{"formula": "GeSiO4", "sg": "P-421m", "case": "(100) surface, 4.4 Å film", "xc": "PBE", "E_vac − E_VBM [eV]": 7.88}
{"formula": "bismuth sulfide Bi2S3", "sg": "R-3m, no. 166", "case": "2D sheet, 2-layer-thick film", "xc": "PBE+D3", "E_vac − E_VBM [eV]": 6.34}
{"formula": "BiSbTe3", "sg": "R3m", "case": "sheet, 2 layers", "xc": "PBEsol+D3", "remark": "doubtful", "E_vac − E_VBM [eV]": 4.91}
{"formula": "lead cadmium telluride PbCdTe2", "sg": "R-3m, no. 166", "case": "(11-20)-oriented surface, 9.0 Å slab", "xc": "PBE", "E_vac − E_VBM [eV]": 4.80}
{"formula": "MoSTe", "sg": "R3m", "case": "sheet, 2 layers", "xc": "LDA", "remark": "doubtful", "E_vac − E_VBM [eV]": 6.08}
{"formula": "Li4PH (001) surface", "sg": "I41/a, no. 88", "case": "15.1 Å slab", "xc": "r2SCAN", "E_vac − E_VBM [eV]": 3.50}
{"formula": "indium sulfide In2S3", "sg": "R-3c, no. 167", "case": "(0001)-oriented surface, 5.9 Å slab", "xc": "rSCAN", "E_vac − E_VBM [eV]": 6.21}
{"formula": "SC16 GaAs (110) surface", "case": "12.2 Å slab", "xc": "LDA", "E_vac − E_VBM [eV]": 4.80, "measured": "GaAs (F-43m): ionisation energy = 5.4 eV (single crystal, (110) face, cleaved surface, photoelectric yield spectra)"}
{"formula": "indium gallium aluminum arsenide InGaAlAs3", "sg": "P3m1, no. 156", "case": "(11-20)-oriented surface, 6.2 Å slab", "xc": "PBE+D3(BJ)", "E_vac − E_VBM [eV]": 4.97}
{"formula": "ordered Cd0.5Zn0.5O (11-20) surface", "sg": "R3m, no. 160", "case": "5.0 Å slab", "xc": "PBE+D3(BJ)", "E_vac − E_VBM [eV]": 5.48}
{"formula": "SiO2 (100) surface", "sg": "P21, no. 4", "case": "13.1 Å slab", "xc": "PBEsol", "E_vac − E_VBM [eV]": 6.47, "measured": "SiO2 (amorphous): ionisation energy = 9.4 eV"}
{"formula": "CdHgSSe", "sg": "P3m1", "case": "(11-20) surface, 8.5 Å film", "xc": "r2SCAN", "E_vac − E_VBM [eV]": 6.03}
{"formula": "NaLiSe", "sg": "F-43m", "case": "(110) surface, 9.2 Å film", "xc": "LDA", "remark": "doubtful: the cells may differ in a second way, such as a distortion that only some of them made, so their differences needn't come from the stated change", "E_vac − E_VBM [eV]": 4.44}
{"formula": "ordered Ge0.75Si0.25 (10-10) surface", "sg": "P63mc, no. 186", "case": "film thickness: 13.7 Å, termination: H", "xc": "TPSS", "E_vac − E_VBM [eV]": 4.40}
{"formula": "Ga2AlP2As (010) surface", "sg": "Imm2, no. 44", "case": "3.9 Å slab", "xc": "PBEsol", "E_vac − E_VBM [eV]": 5.49}
{"formula": "ordered Mg0.5Zn0.5Cl2", "sg": "C2/m, no. 12", "case": "2D sheet, 2-layer-thick film", "xc": "LDA", "E_vac − E_VBM [eV]": 8.07}